Computed values

Within ωB97X-D3(BJ), the gas-phase ligand exchange WH3Br2 + SiH4 → WH4Br + SiH3Br is found to have a length of the reacting W–Br bond in the first reactant of 2.37 Å, a Mayer's bond order for the reacting tungsten-bromine bond in the first-listed reactant of 1.20, a Hirshfeld charge of W in the first reactant of 0.35 e, a length of the reacting Si–H bond in the second reactant of 1.48 Å, a Mayer bond order of the reacting Si-H bond in the second reactant of 0.96 and a Hirshfeld charge at the Si center of the second reactant of 0.29 e. Within ωB97X-D3(BJ), the reactant adduct in the vapor-phase ligand-exchange step WBr5 + Al(C2H5)3 → W(C2H5)Br4 + Al(C2H5)2Br (in the doublet electronic state) is found to have a W–Br distance (bond broken in the reaction) of 2.49 Å, a W-Br MBO (bond broken on reaction) of 0.88, an Al–C distance (bond broken in the reaction) of 1.97 Å, an Al-C MBO (bond broken on reaction) of 1.02, a W–C distance (bond formed in the reaction) of 4.16 Å and a tungsten-carbon bond order from Mayer analysis for the bond that the reaction forms of 0.00.